formula & space group & case & theory & remark & surface energy [J/m2] \\
\hline
YZnRhGe$_{2}$(100) & I$\bar{4}$m2 & 6.0 Å thick film & DFT (PBEsol) & - & 1.53 \\
SrPdAs(11$\bar{2}$0) & P6$_{3}$/mmc & 6.4 Å thick film & MACE-MPA-0 (machine-learned potential) & - & 0.89 \\
Sr$_{2}$SnS$_{3}$(001) & C2/c & 4.0 Å thick film & HSEsol & doubtful: it includes the strain energy of another functional's geometry & 0.60 \\
SrTiIr(100) & P4/nmm & 4.3 Å thick film & PET-OMAD-S (machine-learned potential) & - & 1.01 \\
Rh$_{5}$CuAl$_{6}$(001) & Immm & 19.1 Å thick film & rev-vdW-DF2 & doubtful: it includes the strain energy of another functional's geometry & 1.71 \\
tetragonal HfO$_{2}$(100) & - & 8.9 Å thick film & optB88-vdW & doubtful: it includes the strain energy of another functional's geometry & 1.89 \\
Sc3CoZn2 & P4/mmm & (110) surface, 6.8 Å film & r2SCAN meta-GGA & doubtful & 1.56 \\
BaSrRhGe & R3m & (11-20) surface, 8.6 Å film & mBEEF & doubtful: it includes the strain energy of another functional's geometry & 0.54 \\
K$_{2}$N$_{2}$Cl(010) & C2/m & 8.4 Å thick film & DFT (PBEsol) & - & 0.24 \\
Ti$_{5}$In$_{6}$(001) & Immm & 19.8 Å thick film & OFR2 & doubtful: it includes the strain energy of another functional's geometry & 1.42 \\
Ba5Bi2O2 & C2/m & (010) surface, 5.5 Å film & HISS & doubtful: it includes the strain energy of another functional's geometry & 0.39 \\
PtIn$_{2}$(101) & I4/mcm & 8.5 Å thick film & r2SCAN meta-GGA & - & 0.80 \\
Ti4VPd3 & P4/mmm & (110) surface, 10.2 Å film & PET-OMat-S (machine-learned potential) & - & 1.66 \\
In$_{3}$Al$_{2}$As$_{4}$Sb(010) & Imm2 & 4.3 Å thick film & HSE06 hybrid DFT & - & 0.48 \\
Ag$_{4}$Sn(101) & I4/m & 10.6 Å thick film & HSE06 hybrid DFT & doubtful: it includes the strain energy of another functional's geometry & 0.78 \\
Ba2TaAs3 & Cmcm & (100) surface, 19.2 Å film & r2SCAN meta-GGA & - & 0.62 \\
RuNi2Cu & P4/mmm & (110) surface, 3.6 Å film & BEEF-vdW & doubtful: it includes the strain energy of another functional's geometry & 2.16 \\
MoSi2-type OsAl$_{2}$(101) & - & 8.9 Å thick film & LAK & doubtful: it includes the strain energy of another functional's geometry & 2.61 \\
YV$_{2}$Al$_{4}$(101) & I4/mmm & 8.2 Å thick film & DFT (PBEsol) & - & 1.86 \\
TiVSi$_{4}$(001) & C2/m & 21.2 Å thick film & GAM & doubtful: it includes the strain energy of another functional's geometry & 2.10 \\
Zr4ZnGaC2 & P-6m2 & (11-20) surface, 4.9 Å film & r2SCAN meta-GGA & - & 2.00 \\
BaVAsO$_{6}$(11$\bar{2}$0) & P312 & 7.5 Å thick film & HSE06 hybrid DFT & - & 0.43 \\
BaPdNiZn(11$\bar{2}$0) & R3m & 6.5 Å thick film & r2SCAN meta-GGA & - & 0.94 \\
CuMnBiSe$_{3}$(010) & P2$_{1}$/m & 3.9 Å thick film & HSE06 hybrid DFT & not the ground state; doubtful: it includes the strain energy of another functional's geometry & 0.14 \\
BaSrW2O8 & I-4m2 & (100) surface, 11.8 Å film & SevenNet-l3i5 (machine-learned potential) & - & 0.26 \\
AuBi(110) & Fm$\bar{3}$m & 6.2 Å thick film & HISS+SOC & doubtful: it includes the strain energy of another functional's geometry & 0.43 \\
Y2IrSi & Amm2 & (010) surface, 4.1 Å film & PET-OMat-S (machine-learned potential) & - & 1.10 \\
HfZr2 & P6/mmm & (11-20) surface, 9.9 Å film & HSE12s+SOC & doubtful: it includes the strain energy of another functional's geometry & 2.03 \\
tetragonal PrPd2Si2 & I4/mmm, #139 & (100)-oriented surface, 4.1 Å film & DFT (PBEsol) & not the ground state & 1.56 \\
CoNi2Au3Sn6 & C2/m & (100) surface, 12.7 Å film & HSE06 hybrid DFT & doubtful: it includes the strain energy of another functional's geometry & 1.18 \\
Mg5Pt3 & I4/mcm & (101) surface, 11.7 Å film & r2SCAN meta-GGA & - & 1.11 \\
RaCd$_{2}$P$_{2}$(101) & I4/mmm & 12.2 Å thick film & DFT (PBEsol) & - & 0.66 \\